Calculated properties

[r2SCAN] CuAl2SiBS7 [P3_1]: density = 2.48 g/cm3, energy relative to competing phases = 95 meV per atom, cohesive energy = 4.34 eV/atom
[r2SCAN] NaTa2C2F [P4/nmm]: density = 10.21 g/cm3, cohesive energy = 6.83 eV/atom, density of states at the Fermi level = 0.174 per eV per atom
[r2SCAN] Ta3N [C222_1]: density = 15.67 g/cm3, cohesive energy = 7.91 eV/atom, density of states at the Fermi level = 0.407 per eV per atom
[r2SCAN] A-type Y2O3 [P-3m1]: density = 5.54 g/cm3, energy relative to competing phases = 55 meV per atom, cohesive energy = 7.17 eV/atom [experimental value: Y2O3 (Ia-3): density = 5.01 g/cm³ (298 K); Y2O3 (cubic, Ia-3): cohesive energy = 7.27 eV per atom (atomization enthalpy at 298 K, thermochemical cycle)]